Simulation summary

TaNb3S8 [P2/m, no. 10] by PW91 (remark: doubtful: it includes the strain energy of another functional's geometry) → formation enthalpy -0.87 eV/atom
Ni4GeSi3 [R3] by PBEsol → formation enthalpy -0.41 eV/atom
LaPtSb [P-6m2, no. 187] by PBE → formation enthalpy -1.17 eV/atom
Li2HgFeF7 [Imma, no. 74] by PBE+U → formation enthalpy -2.54 eV/atom
NiMn2S4 [Fd-3m] by LDA (remark: doubtful: it includes the strain energy of another functional's geometry) → formation enthalpy -0.68 eV/atom
SbAlP2 [R3m] by PBEsol → formation enthalpy -0.03 eV/atom
Ca2BiTaO6 [I4/m, no. 87] by SevenNet-l3i5 (machine-learned potential) → formation enthalpy -2.45 eV/atom
ThBi [Pm-3m] by PBEsol+SOC → formation enthalpy -0.58 eV/atom
D8₈ Mn5Si3 by PET-OMat-S (machine-learned potential) → formation enthalpy -0.40 eV/atom [observed: formation enthalpy = -231 kJ/mol (298 K)]
Sr2TiNbO6 [I4/m, no. 87] by BLYP → formation enthalpy -3.14 eV/atom
TiNbN2 [C2/m, no. 12] by PBEsol → formation enthalpy -1.60 eV/atom
AuAgZn2 [P4/mmm, no. 123] by optB88-vdW (remark: doubtful: it includes the strain energy of another functional's geometry) → formation enthalpy -0.11 eV/atom